DFT results

| compound | system | functional | remark | kinetic energy of the transmitted He [eV] | share of its energy that the transmitted He keeps [%] | exit angle of the transmitted He (from the normal) [degrees] | scattering angle of the transmitted He (from its incident direction) [degrees] |
|---|---|---|---|---|---|---|---|
| single-layer MoS2 nanosheet | one impact of a neutral 25 eV He atom, incident along the normal, on a line that passes 1.44 Å from S at the top and 1.89 Å from S at the top, slab at 0 K | r2SCAN molecular dynamics | not checked against measurements; one trajectory, not a mean | 24.12 | 96.5 | 6 | 6 |